formula & case & theory & remark & calculated mean energy of the second-lowest impurity band in the gap (above the valence band edge) [eV] & calculated bottom of the second-lowest impurity band in the gap (above the valence band edge) [eV] & calculated top of the second-lowest impurity band in the gap (above the valence band edge) [eV] & filling of the second-lowest impurity band in the gap [%] & share on Sn of the second-lowest impurity band in the gap [%] & share on Sn's neighbors of the second-lowest impurity band in the gap [%] \\
\hline
3C-SiC (F-43m) with Sn on 6.25% of the C sites (3.0×10²¹ cm⁻³) & periodic array of neutral dopants, at the undoped r2SCAN lattice, no spin-orbit coupling & r²SCAN & not checked against measurements; the doped cell is a semimetal; the valence band edge is ill-defined & 0.80 & 0.46 & 1.20 & 100 & 33 & 20 \\